According to r²SCAN ΔSCF on r²SCAN+rVV10 geometries, a C atom (bonded to 3 H and C; one of 3 alike) of intact adsorbed dicobalt hexacarbonyl tert-butylacetylene on bare monoclinic ZrO2(-111) (coverage 0.75 per nm²) (remark: not checked against measurements; at best metastable, as a reacted form is lower) has a core-level C 1s binding-energy shift (relative to C bonded to 3 H and C in gaseous CCTBA) of -1.12 eV, an initial-state part of the C 1s shift (relative to C bonded to 3 H and C in gaseous CCTBA) of -0.39 eV and a final-state (screening) part of the C 1s shift (relative to C bonded to 3 H and C in gaseous CCTBA) of -0.73 eV.

At the HSE06 ΔSCF on r²SCAN+rVV10 geometries level, a C atom (bonded to 2 H, C and Ga; one of 3 alike) of intact adsorbed GaEt3 on Si(100)-(2×1):H,NH2 with one of each on every dimer and all NH2 along the same edge of the row (coverage 0.85 per nm²) (remark: not checked against measurements) shows a core-level binding-energy shift of C 1s with respect to C bonded to 2 H, C and Ga in GaEt3 vapor of -2.05 eV.

At the r²SCAN ΔSCF on r²SCAN+rVV10 geometries level, a C atom (bonded to 3 H and C; C-C 1.51 Å; one of 2 alike) of intact adsorbed Ir(acac)3 on Ir(111) (clean surface) (coverage 0.63 per nm²) (remark: not checked against measurements) shows a core-level C 1s binding-energy shift (relative to C bonded to 3 H and C in gaseous Ir(acac)3, after adding the adsorbate-free surface's work function) of -0.73 eV, an initial-state part of the C 1s shift (relative to C bonded to 3 H and C in gaseous Ir(acac)3, after adding the adsorbate-free surface's work function) of 1.19 eV and a final-state (screening) part of the C 1s shift (relative to C bonded to 3 H and C in gaseous Ir(acac)3, after adding the adsorbate-free surface's work function) of -1.92 eV.

According to r²SCAN ΔSCF on r²SCAN+rVV10 geometries, a C atom (in C6H18N3O3Zr; bonded to 2 H, N and O) of the adsorbed product of the step O-Zr(NMe2)3* + O3 → O-Zr(NMe2)2(NMeCH2-OOOH)* (earlier: Zr(NMe2)4 binds at O-H and loses NMe2 as HNMe2) on α-cristobalite SiO2(101) with 4.9 single silanols per nm² (coverage 0.61 per nm²) (remark: not checked against measurements; the product may have lower forms) has a C 1s core-level binding-energy shift relative to C bonded to 3 H and N in gaseous Zr(NMe2)4, averaged over 8 such atoms of 1.73 eV, an initial-state part of the C 1s shift (relative to C bonded to 3 H and N in gaseous Zr(NMe2)4, a mean over 8 such atoms) of 2.47 eV and a relaxation (final-state) contribution to the C 1s core-level shift relative to C bonded to 3 H and N in gaseous Zr[N(CH3)2]4, mean over 8 such atoms of -0.74 eV.

At the r²SCAN ΔSCF on r²SCAN+rVV10 geometries level, a C atom (bonded to 3 H and N; one of 2 alike) of intact adsorbed HNMe2 on bare GaN(10-10) (coverage 1.01 per nm²) (remark: not checked against measurements) shows a C 1s XPS chemical shift relative to C bonded to 3 H and N in gaseous dimethylamine (HNMe2) of 0.09 eV, an initial-state part of the C 1s shift (relative to C bonded to 3 H and N in gaseous HNMe2) of 1.69 eV and a final-state (screening) part of the C 1s shift (relative to C bonded to 3 H and N in gaseous HNMe2) of -1.60 eV.

According to PBEsol ΔSCF on r²SCAN+rVV10 geometries, a C atom (bonded to H, 2 C and Hf; one of 10 alike) of intact adsorbed HfCp2Cl2 on p(2×1)-O/Mo(110) (0.5 ML, threefold hollow) (coverage 0.89 per nm²) (remark: not checked against measurements; the hole is probably overscreened in this small cell) has a core-level C 1s binding-energy shift (relative to C bonded to H, 2 C and Hf in gaseous HfCp2Cl2, after adding the adsorbate-free surface's work function) of -0.24 eV.

At the RPBE ΔSCF on r²SCAN+rVV10 geometries level, a C atom (in C12H13Ru; bonded to H, 2 C and Ru, and to Ru of the surface) of reacted (benzene)(1,3-cyclohexadiene)ruthenium (split into C12H13Ru (on Al and Ru) and H (on Ru)) on pristine RuAl (110) facet (coverage 1.00 per nm²) (remark: not checked against measurements; other products may be lower) shows a core-level C 1s binding-energy shift (relative to C bonded to H, 2 C and Ru in gaseous Ru(C6H6)(chd), C-C 1.42 to 1.43 Å, C-Ru 2.13 Å, after adding the adsorbate-free surface's work function) of -0.40 eV.

According to r²SCAN ΔSCF on r²SCAN+rVV10 geometries, a C atom (bonded to H, O and 2 C) of intact adsorbed AlMe2(OiPr) on bare monoclinic-phase HfO2 (001) substrate (coverage 0.95 per nm²) (remark: not checked against measurements; the surface is metastable, as it has a lower form; at best metastable, as a reacted form is lower; a bond of the surface opens) has a ΔBE(C 1s) vs. C bonded to H, O and 2 C in AlMe2(OiPr)(g) of 0.22 eV, an initial-state part of the C 1s shift (relative to C bonded to H, O and 2 C in gaseous AlMe2(OiPr)) of 1.35 eV and a final-state shift ΔEf of the C 1s level relative to C bonded to H, O and 2 C in gaseous Me2Al(O-i-Pr) of -1.13 eV.

At the PBEsol ΔSCF on r²SCAN+rVV10 geometries level, a C atom (in CF; bonded to F, and to O and Al of the surface) of reacted CF2 (split into CF (on Al and O) and F (on Al)) on amorphous Al2O3 bearing 7.2 fluorine atoms per square nanometer (coverage 0.90 per nm²) (remark: not checked against measurements; one small patch, and a learned potential made the glass; the surface is metastable, as it has a lower form; other products may be lower; less sure, as electrons probably drifted into a level that the hole pulls down) shows a C 1s XPS peak shift in binding energy, referenced to C with 2 bonded F neighbours in CF2 vapour of -2.53 eV.

At the r²SCAN ΔSCF on r²SCAN+rVV10 geometries level, a C atom (in CO; bonded to O, and to 3 Cu of the surface) of the adsorbed product of the step CCTBA → CO* + C11H10Co2O5* (CCTBA dissociates at its Co-C bond) on Cu(111) (clean surface) (coverage 1.14 per nm²) (remark: not checked against measurements; the product may have lower forms) shows a core-level C 1s binding-energy shift (relative to C bonded to O and Co in gaseous CCTBA, a mean over 6 such atoms, after adding the adsorbate-free surface's work function) of -2.76 eV, an initial-state part of the C 1s shift (relative to C bonded to O and Co in gaseous CCTBA, a mean over 6 such atoms, after adding the adsorbate-free surface's work function) of 0.39 eV and a final-state (screening) part of the C 1s shift (relative to C bonded to O and Co in gaseous CCTBA, a mean over 6 such atoms, after adding the adsorbate-free surface's work function) of -3.15 eV.

According to PBEsol ΔSCF on r²SCAN+rVV10 geometries, a C atom (in C14H17Ru; bonded to H and 2 C, and to 3 Ta of the surface) of reacted Ru(EtCp)2 (split into C14H17Ru (on Ta) and H (on Ta)) on Ta(110) (clean surface) (coverage 0.81 per nm²) (remark: not checked against measurements; other products may be lower) has a core-level C 1s binding-energy shift (relative to C bonded to H, 2 C and Ru in gaseous Ru(EtCp)2, the higher in binding energy of 2 such, after adding the adsorbate-free surface's work function) of -0.42 eV.

At the PBEsol ΔSCF on r²SCAN+rVV10 geometries level, a C atom (bonded to 3 H and In; C-In 2.14 Å) of intact adsorbed InMe3 on AlN(0001), with three F for every four top Al atoms (coverage 1.00 per nm²) (remark: not checked against measurements; the slab has an unscreened polarization field; partly dissociated, with a bond stretched by over 18%; at best metastable, as a reacted form is lower; a bond of the surface opens) shows a C 1s core-level shift (CLS) referenced to C with 3 H and one In as bonded neighbors in the free TMIn molecule of 1.37 eV.

At the r²SCAN ΔSCF on r²SCAN+rVV10 geometries level, a C atom (bonded to 3 H and C) of intact adsorbed acetic acid on hydroxylated hexagonal La2O3(0001) (10.0 OH/nm²) (coverage 0.83 per nm²) (remark: not checked against measurements; one of several forms of this termination; the surface is metastable, as it has a lower form; at best metastable, as a reacted form is lower; a bond of the surface opens; a little less sure, as it converged slowly) shows a C 1s binding energy shift relative to C bonded to 3 H and C in gas-phase AcOH of -2.61 eV and a final-state contribution to the C 1s core-level shift relative to C bonded to 3 H and C in gas-phase AcOH of -1.36 eV.

At the RPBE ΔSCF on r²SCAN+rVV10 geometries level, a C atom (bonded to 3 H and Si; one of 3 alike) of intact adsorbed SiMe3Cl on Pt(111) (clean surface) (coverage 0.94 per nm²) (remark: not checked against measurements; at best metastable, as a reacted form is lower) shows a BE(C 1s) + Φ(adsorbate-free surface) − BE(C 1s, C bonded to 3 H and Si in SiMe3Cl gas) of -0.96 eV.

According to r²SCAN ΔSCF on r²SCAN+rVV10 geometries, a C atom (bonded to 3 C, and to W of the surface) of intact adsorbed Ru(EtCp)2 on W(110) (clean surface) (coverage 0.88 per nm²) (remark: not checked against measurements; partly dissociated, with a bond stretched by over 18%) has a core-level C 1s binding-energy shift (relative to C bonded to 3 C and Ru in gaseous Ru(EtCp)2, after adding the adsorbate-free surface's work function) of -1.25 eV, an initial-state part of the C 1s shift (relative to C bonded to 3 C and Ru in gaseous Ru(EtCp)2, after adding the adsorbate-free surface's work function) of 1.25 eV and a final-state (screening) part of the C 1s shift (relative to C bonded to 3 C and Ru in gaseous Ru(EtCp)2, after adding the adsorbate-free surface's work function) of -2.50 eV.

According to PBEsol ΔSCF on r²SCAN+rVV10 geometries, a C atom (bonded to 2 O and C) of intact adsorbed tBuCOOH on Co(0001) (clean surface) (coverage 1.19 per nm²) (remark: not checked against measurements) has a core-level C 1s binding-energy shift (relative to C bonded to 2 O and C in gaseous tBuCOOH, after adding the adsorbate-free surface's work function) of -2.07 eV.

At the r²SCAN ΔSCF on r²SCAN+rVV10 geometries level, a C atom (bonded to 3 H and O; one of 3 alike) of intact adsorbed Si(nPr)(OMe)3 on bare Ru(0001) (coverage 0.63 per nm²) (remark: not checked against measurements) shows a core-level C 1s binding-energy shift (relative to C bonded to 3 H and O in gaseous Si(nPr)(OMe)3, a mean over 3 such atoms, after adding the adsorbate-free surface's work function) of -0.66 eV, an initial-state part of the C 1s shift (relative to C bonded to 3 H and O in gaseous Si(nPr)(OMe)3, a mean over 3 such atoms, after adding the adsorbate-free surface's work function) of 1.77 eV and a final-state (screening) part of the C 1s shift (relative to C bonded to 3 H and O in gaseous Si(nPr)(OMe)3, a mean over 3 such atoms, after adding the adsorbate-free surface's work function) of -2.43 eV.

According to r²SCAN ΔSCF on r²SCAN+rVV10 geometries, a C atom (in C6H17HfN3; bonded to 2 H and N, and to N of the surface) of reacted Hf(NMe2)4 (split into C6H17HfN3 (on N and Si), H (on N) and C2H6N (on Si)) on bare β-Si3N4 (10-10) surface (coverage 0.76 per nm²) (remark: not checked against measurements; other products may be lower) has a core-level C 1s binding-energy shift relative to C bonded to 3 H and N in gaseous Hf(NMe2)4, a mean over 8 such atoms of 1.42 eV, an initial-state effect on the C 1s CLBE shift, referenced to C bonded to 3 H and N in Hf(NMe2)4 vapor, mean over 8 such atoms of 2.94 eV and a final-state part of the C 1s binding-energy shift vs. the mean of 8 C atoms bonded to 3 H and N in gas-phase Hf(NMe2)4 of -1.52 eV.

According to HSE06 ΔSCF on r²SCAN+rVV10 geometries, a C atom (in C8H18N2W; bonded to N and 3 C; one of 2 alike) of the adsorbed product of the step O-H* + O-W(NtBu)2(NMe2)* → (O)2W(NtBu)2* + HNMe2 (earlier: W(NtBu)2(NMe2)2 binds at O-H and loses NMe2 as HNMe2) on InGaZnO4 (amorphous, 6.9 surface OH per nm²) (coverage 0.86 per nm²) (remark: not checked against measurements; one small patch, and a learned potential made the glass; the surface is metastable, as it has a lower form; the product may have lower forms) has a core-level C 1s binding-energy shift (relative to C bonded to N and 3 C in gaseous W(NtBu)2(NMe2)2) of -0.12 eV.

At the PBEsol ΔSCF on HSE06 geometries level, a C atom (bonded to 3 Si at 1.88 to 1.91 Å and 1 P at 1.89 Å; bonded to the added P; 1.3 Å into the 4H-SiC from the interface at the Si face (0001) of 4H-SiC) at a C dangling bond (backed by three C, a C on a Si site of the top layer) with P in place of the C (charge 0; 0.6 Å into the 4H-SiC from the interface at the Si face (0001) of 4H-SiC) in a stack of model 4 of a 4H-SiC slab with SiO2-covered polar surfaces (remark: atoms' shifts narrowly missed their lab check; one small model of the interface) shows a XPS binding-energy shift of C 1s from the same atom's defect-free value of -0.30 eV, a C 1s core-level shift in the initial-state approximation, with respect to the same atom in the absence of the defect of -0.24 eV and a contribution of final-state screening to the carbon 1s XPS shift compared with the same atom without the defect of -0.06 eV.

According to r²SCAN ΔSCF, the (F_i + As_Si) complex in 4H-carborundum (P63mc) (4H polytype, charge 0, on the Si site with 4 C at 1.88 to 1.89 Å, atom: C with 3 Si at 1.85 to 1.96 Å, 1 As at 1.95 Å and 1 F at 2.26 Å, 2.0 Å from the defect) (remark: such values missed their lab check) has a C 1s XPS chemical shift vs. the equivalent site in the defect-free crystal of 0.51 eV, a C 1s core-level binding energy shift relative to the average over C sites in the perfect crystal of 0.48 eV, a C 1s BE shift due to initial-state effects, relative to the same lattice site in the pristine bulk of 0.70 eV and a final-state term of the C 1s CLS (referenced to the equivalent site in the defect-free bulk) of -0.19 eV.

According to PBEsol ΔSCF on r²SCAN+rVV10 geometries, a C atom (in CH3; bonded to 3 H, and to P of the surface) of reacted InMe3 (split into C2H6In (on In and P) and CH3 (on P)) on pristine InP (110) facet (coverage 0.68 per nm²) (remark: not checked against measurements; other products may be lower) has a C 1s core-level shift (CLS) referenced to C with 3 H and one In as bonded neighbors in the free TMIn molecule of 0.06 eV.

At the r²SCAN ΔSCF on r²SCAN+rVV10 geometries level, a C atom (in CH3; bonded to 3 H, and to Zn of the surface) of the adsorbed product of the step InMe3 → InMe2* + Me* on clean wz-ZnO(10-10) surface (coverage 0.75 per nm²) (remark: not checked against measurements; the product may have lower forms) shows a C 1s core-level shift (CLS) referenced to C with 3 H and one In as bonded neighbors in the free TMIn molecule of -1.49 eV, an initial-state part of the C 1s shift relative to C bonded to 3 H and In in gaseous InMe3 of -0.21 eV and a relaxation contribution to the C 1s BE shift relative to C bonded to 3 H and In in the free InMe3 molecule of -1.28 eV.

According to PBEsol ΔSCF on r²SCAN geometries, the (Ga_Hf + C_O) complex in ordered Hf0.5Zr0.5O2 (Pc) (polar orthorhombic phase, Hf and Zr in alternate (001) planes, charge +1, on the O site with 2 Hf at 2.12 to 2.24 Å and 2 Zr at 2.15 to 2.26 Å, atom: C with 2 O at 1.46 to 1.50 Å, 1 Ga at 1.93 Å and 2 Zr at 2.36 to 2.79 Å, part of the defect) (remark: such values missed their lab check) has a ΔEB(C 1s) relative to C_O (q = -2) of 5.42 eV.